DFT results

amorphous SiO2 with 4.1 F per nm², Cl atom (in BCl2; bonded to B; one of 2 alike) of reacted BCl3 (split into BCl2 (on O) and Cl (on Si)), coverage 0.69 per nm²
functional: PBEsol ΔSCF on r2SCAN+rVV10 geometries
remark: not checked against measurements; one small patch, and a learned potential made the glass; the surface is metastable, as it has a lower form; other products may be lower
Cl 2p3/2 core-level shift (CLS) from the line of Cl bound to B in gas-phase BCl3: -0.61 eV

the reaction CHNH* → HCN* + H* on Al-terminated θ-CuAl2(001)
functional: harmonic transition-state theory on RPBE//rev-vdW-DF2
remark: the surface itself rearranges
log10 of the reverse rate coefficient in s⁻¹ per surface site at 300 °C, for unit coverages of the reacting species: 4.4

Si–O bond cleavage in Si(OSiH3)3-OH (a cluster model of SiO2) by H2O2 in aqueous solution with the reagent's O–O bond left intact, 3 further explicit waters, etchant at 1 mol/L, associative path
functional: ωB97M-V/C-PCM//B3LYP-D4
remark: this method missed its lab check
ΔG of the reactant complex vs. separated reactants (25 °C): 24.1 kJ/mol
relative Gibbs free energy of TS1 (Si-O bond forming and 3 H transfers, 25 °C, separated reactants set to zero): 94.9 kJ/mol
ΔG(INT) vs. separated reactants (adduct, 25 °C): 72.1 kJ/mol
G(TS2) − G(separated reactants) for the Si–O bond-breaking step at 25 °C: 76.8 kJ/mol
Gibbs energy ΔG of the post-reactive complex relative to the reactants at infinite separation (25 °C): 36.9 kJ/mol

Al(acac) adsorbed on Mo(111), acac: acetylacetonate
functional: RPBE//rev-vdW-DF2
remark: the same calculation in rev-vdW-DF2 missed its lab check
formation energy relative to Al(s), CH4(g), H2O(g) and H2(g): 3.57 eV

underdense amorphous InGaZnO4 of density 5.53 g/cm³, O atom (bonded to 3 In and 1 Ga; 3.66 Å from the defect) at interstitial H (charge +1; as a hydroxyl; nearest metals In at 2.6 Å, In at 2.6 Å, In at 2.7 Å, Ga at 2.8 Å and Ga at 2.8 Å)
functional: DFT (r2SCAN)
remark: such values missed their lab check; a learned potential made the glass; includes a lasting rearrangement of the glass
¹⁷O C_Q: -1.66 MHz
EFG tensor asymmetry: 0.49

an isolated pair of neutral Rb and Xe atoms, lowest electronic state found, spin-unrestricted
functional: scalar-relativistic r2SCAN
twice the total spin projection (2S_z) at 1.3 Å: 3
twice the total spin projection (2S_z) at 1.4 Å: 1
twice the total spin projection (2S_z) at 1.6 Å: 1
twice the total spin projection (2S_z) at 1.8 Å: 1
twice the total spin projection (2S_z) at 2 Å: 1
twice the total spin projection (2S_z) at 2.2 Å: 1

O vacancy occupied by two H in amorphous In-Ga-Zn oxide with In:Ga:Zn = 4:2:3, mean over sites
functional: HSE06 + transition-state theory with r2SCAN prefactors
remark: a learned potential made the glass; not checked against measurements; in r2SCAN it would probably ionise first at some sites
log10 of the jump rate in Hz at 100 °C, lowest-barrier H hop between metal neighbours, charge state 0: 4.4
log10 of the jump rate in Hz at 250 °C, lowest-barrier H hop between metal neighbours, charge state 0: 6.9
log10 of the jump rate in Hz at 400 °C, lowest-barrier H hop between metal neighbours, charge state 0: 7.8

SiH2(NMe2)2 adsorbed on hydroxylated monoclinic HfO2(-111), with 2.3 terminal OH and 2.3 bridging OH per nm², coverage 0.76 per nm², intact
functional: ωB97M-V//r2SCAN+rVV10
remark: not checked against measurements; a bond of the surface opens
Ead (negative values indicate attraction to the surface): -1.56 eV

Si32C16O48H32 model of organosilicate glass (SiCOH) in which one bridge in four is CH2, one CH4 molecule, at one cell's bottleneck, in a ring of 11 Si, 5 C and 6 O atoms, centred 1.43 Å from the nearest atom of the undisturbed glass, closest contact H to H 1.79 Å, at the transition state
functional: r2SCAN+rVV10
remark: the glass is a bond-switching model
net AIM charge on the molecule: 0.00 e
maximum intramolecular bond distance: 1.090 Å
largest shift in position of a host atom: 2.13 Å
strain energy of the glass network: 1.03 eV

monoclinic HfO2, space group P21/c, with Ti substituted on 3.12% of the cation sublattice, stress-free, one quasi-random Hf31TiO64 cell
functional: r2SCAN+rVV10
remark: not checked against measurements
energy relative to the polar orthorhombic Pca2_1 phase: -46.2 meV per formula unit

the aqueous cleavage of the Si-Si bond of Si(OH)-Si across the dimer of a nine-atom cage cut from Si(100) and capped with H (a cluster model of silicon) by water, 3 further explicit waters, in pure water, direct path with no adduct
functional: LC-ωPBE-D3(BJ)/SMD//B3LYP-D4
remark: this method missed its lab check
ΔG of the reactant complex vs. separated reactants (25 °C): 8.3 kJ/mol
free-energy barrier from the infinitely separated reactants to the first TS at 25 °C (Si–O bond formation, Si–Si bond rupture and H transfer): 85.6 kJ/mol
Gibbs free energy of the intermediate (bond cleaved, new group on the central atom) relative to the separated reactants at 25 °C: 73.2 kJ/mol
ΔG(TS2, 2 H transfers) vs. separated reactants at 25 °C: 74.5 kJ/mol
Gibbs energy ΔG of the post-reactive complex relative to the reactants at infinite separation (25 °C): -67.1 kJ/mol

TaN [P-6m2], WC-type structure, in shear on (10-11) along [-12-10], other stresses relaxed
functional: DFT (r2SCAN)
energy increase ΔE relative to the unsheared crystal at 1.4% shear strain: 1.6 meV atom⁻¹
energy increase ΔE relative to the unsheared crystal at 3.5% shear strain: 9.8 meV atom⁻¹
energy increase ΔE relative to the unsheared crystal at 7% shear strain: 39.4 meV atom⁻¹
energy increase ΔE relative to the unsheared crystal at 10.5% shear strain: 87.2 meV atom⁻¹
energy increase ΔE relative to the unsheared crystal at 14% shear strain: 149.6 meV atom⁻¹
energy increase ΔE relative to the unsheared crystal at 17.5% shear strain: 220.5 meV atom⁻¹